cubic CuF₃K, substitutional Cl impurity at the F site (Cl_F), 16.7% Cl by PBEsol -> electronic DOS in a window of about ±0.4 eV centered on the Fermi energy 0.312 states/eV per atom
monoclinic S₆SnTaTi (Cm) by rVV10 -> electronic DOS in a window of about ±0.4 eV centered on the Fermi energy 0.334 states/eV per atom
orthorhombic C₂SiZr₄ (Cmcm), substitutional B impurity at the C site (B_C), 1 in 8 by HSE06 -> electronic DOS in a window of about ±0.4 eV centered on the Fermi energy 0.383 states/eV per atom
CsCl-type InRh (Pm3̄m), substitutional Cd impurity at the In site (Cd_In), 1 in 16 by r2SCAN -> electronic DOS in a window of about ±0.4 eV centered on the Fermi energy 0.448 states/eV per atom
tetragonal AgGaSc₂ (P4/mmm), neutral Ag-on-Sc antisite defect (Ag_Sc), 32-atom cell by HSE12s -> electronic DOS in a window of about ±0.4 eV centered on the Fermi energy 0.504 states/eV per atom
rhombohedral OZr₃ (R3̄c), substitutional Sn impurity at the Zr site (Sn_Zr), 1 in 24 by HISS -> electronic DOS in a window of about ±0.4 eV centered on the Fermi energy 0.356 states/eV per atom
monoclinic C₄Nb₂Ta₂Ti (Cm) by LAK -> electronic DOS in a window of about ±0.4 eV centered on the Fermi energy 0.382 states/eV per atom
triclinic LaMg₁₀Pd₂ (P1̄) by GAM -> electronic DOS in a window of about ±0.4 eV centered on the Fermi energy 0.638 states/eV per atom
rhombohedral Au₂InSr (R3̄m) by WC -> electronic DOS in a window of about ±0.4 eV centered on the Fermi energy 0.453 states/eV per atom
cubic Al₄Fe₇Ge₆ (Im3̄m), substitutional Co impurity at the Fe site (Co_Fe) (6-fold site), 1 in 14 by r2SCAN+rVV10 (remark: doubtful) -> electronic DOS in a window of about ±0.4 eV centered on the Fermi energy 0.399 states/eV per atom, spin polarisation in the vicinity of the Fermi level -52.65 %, total magnetic moment per cell 17.8 Bohr magnetons, largest local magnetic moment (spin contribution) 1.885 Bohr magnetons
tetragonal PdRh₂Se₄ (I4₁/amd) by r2SCAN -> electronic DOS in a window of about ±0.4 eV centered on the Fermi energy 0.511 states/eV per atom
L12 InPt₃ (Pm3̄m), substitutional W impurity at the In site (W_In), 1 in 8 by optB88-vdW -> electronic DOS in a window of about ±0.4 eV centered on the Fermi energy 0.571 states/eV per atom